atomic H adsorbed on bare β-Si3N4(0001) (coverage 0.67 per nm²) was studied in RPBE-D3//r2SCAN+rVV10 (remark: not checked against measurements; the surface is metastable, as it has a lower form), where its adsorption energy (negative if bound) equals -3.15 eV and its adsorption energy (against half a free H2 molecule) equals -0.86 eV.
Within r2SCAN+rVV10, phenol adsorbed on α-cristobalite SiO2(101) with 4.9 single silanols per nm² (molecularly adsorbed at 0.61 per nm²) (remark: this method missed its lab check) is found to have an adsorption energy (negative if bound) of -0.90 eV.
cyclo-CH₂CH₂CH₂CH₂CH₂_ads at the Co(0001) surface was studied in r2SCAN+rVV10//rev-vdW-DF2 (remark: the same calculation in rev-vdW-DF2 missed its lab check), where its adsorption energy (negative if bound) equals -0.61 eV and its formation energy (against CH4(g) and H2(g)) equals 3.32 eV.
ZrCp(NMe2)3 adsorbed on AlN(0001), with NH2 on three in four of the top Al atoms and NH3 on the rest (molecularly adsorbed at 1.00 per nm²) was studied in HSE06-D3//r2SCAN+rVV10 (remark: not checked against measurements; the slab has an unscreened polarization field), where its adsorption energy (negative if bound) equals -0.84 eV.
Within RPBE-D3//r2SCAN+rVV10, Hf(MeCp)2Me(OMe) adsorbed on hydroxylated α-Al2O3(0001), with 15.3 bridging OH per nm² (coverage 0.73 per nm², intact) (remark: not checked against measurements) is found to have an adsorption energy (negative if bound) of -1.10 eV.
Within optB88-vdW//rev-vdW-DF2, SiF₂ on the silicon-terminated IrSi(011) surface, Miller index referred to axes b < a < c (remark: the same calculation in rev-vdW-DF2 missed its lab check) is found to have an adsorption energy (negative if bound) of -2.75 eV and a formation energy (against HF(g), SiH4(g) and H2(g)) of -3.94 eV.
SiH4 adsorbed on Si-terminated tetragonal MoSi2(112) precovered with 4.0 N(CH3)2 per nm² (lateral cell area: 1.24 nm²) was studied in rev-vdW-DF2 (remark: this method missed its lab check on clean surfaces), where its adsorption energy (negative if bound) equals -0.24 eV and its change in adsorption energy from the clean surface (positive if weaker) equals -0.01 eV.
atomic S adsorbed on TiN(111), with a full layer of NH in the places of the next N (θ = 1.08 nm⁻²) was studied in RPBE (remark: not checked against measurements; an idealized termination; a bond of the surface opens), where its adsorption energy (negative if bound) equals -2.92 eV.
trisilylamine adsorbed on chlorinated monoclinic HfO2(-111), with 2.3 terminal Cl and 6.9 bridging Cl per nm² (molecularly adsorbed at 0.76 per nm²) was studied in HSE06-D3//r2SCAN+rVV10 (remark: not checked against measurements), where its adsorption energy (negative if bound) equals -0.65 eV.
Within rev-vdW-DF2//r2SCAN+rVV10, HfCp(NMe2)3 adsorbed on Si(100)-(2×1), with one H on each dimer atom (molecularly adsorbed at 0.85 per nm²) (remark: not checked against measurements) is found to have an adsorption energy (negative if bound) of -0.62 eV.
Within rev-vdW-DF2//r2SCAN+rVV10, Zr(NEtMe)4 adsorbed on bare MgO(100) (molecularly adsorbed at 0.71 per nm²) (remark: not checked against measurements) is found to have an adsorption energy (negative if bound) of -1.34 eV.
SiH2(NHtBu)2 adsorbed on hydroxylated hexagonal La2O3(0001), with 10.0 OH per nm² (molecularly adsorbed at 0.83 per nm²) was studied in r2SCAN+rVV10 (remark: not checked against measurements; one of several forms of this termination; the surface is metastable, as it has a lower form; a bond of the surface opens), where its adsorption energy (negative if bound) equals -1.25 eV.
Within rev-vdW-DF2, the Si₃H₈ adsorbate on a tetragonal WSi₂(112) slab with Si termination and a pre-existing Si adlayer of 9.6 atoms/nm² (lateral cell area: 1.24 nm²) (remark: this method missed its lab check on clean surfaces) is found to have an adsorption energy (negative if bound) of -0.79 eV and a change in adsorption energy from the clean surface (positive if weaker) of -0.24 eV.
Ru(chd)(CO)3 adsorbed on Ru(10-11) (chd: 1,3-cyclohexadiene) was studied in r2SCAN+rVV10//rev-vdW-DF2 (remark: the same calculation in rev-vdW-DF2 missed its lab check; some starts fell apart, so it may be short-lived), where its adsorption energy (negative if bound) equals -5.22 eV and its formation energy (against Ru(s), CH4(g), H2O(g) and H2(g)) equals 8.37 eV.
CH₃/CoSi₂(110) with mixed Co/Si termination was studied in RPBE//rev-vdW-DF2 (remark: the same calculation in rev-vdW-DF2 missed its lab check), where its adsorption energy (negative if bound) equals -1.82 eV and its formation energy (against CH4(g) and H2(g)) equals 0.56 eV.
Within r2SCAN+rVV10//rev-vdW-DF2, SiH4 adsorbed on Si-terminated Mo3Si(110) (remark: the same calculation in rev-vdW-DF2 missed its lab check) is found to have an adsorption energy (negative if bound) of -1.52 eV.